Compound; Space group; Method; Atomic volume [Å³/atom]
Ti13Rh4Pt15N6; Pm-3m; r2SCAN meta-GGA; 13.3
Zr2Th; #191; r2SCAN meta-GGA; 26.9
Mo2Zr9Ba12O36; #164; r2SCAN meta-GGA; 14.9
Be10Se11; #12; r²SCAN+rVV10; 17.8